Crystal & Symmetry & System & Functional & Remark & Result \\
\hline
hexagonal LaAuSn & P63mc, No. 186 & under biaxial strain of -2% in the (0001) plane & PBEsol & doubtful: the average over energy may be far from the value at the Fermi level itself, and can even change the other way & electronic DOS in a window of about ±0.2 eV centered on the Fermi energy 0.240 states/eV per atom \\
tetragonal Ga4NPSbAs & I-4, No. 82 & - & r2SCAN & - & CBM effective mass 0.08 m0 \\
monoclinic ordered Ga0.5Al1.5AsBi & Cm, No. 8 & - & r2SCAN & - & ρ 5.479 g/cm^3; average nearest-neighbor distance 2.537 Å; cell parameter a 14.17 Å; cell length b 4.248 Å; cell parameter along the c axis 7.349 Å; conventional-cell β 100.0 ° \\
rhombohedral HIrSSe & R3m, No. 160 & - & vdW-DF2 & without LO-TO splitting & highest optical phonon frequency at Γ 2225 cm⁻¹ \\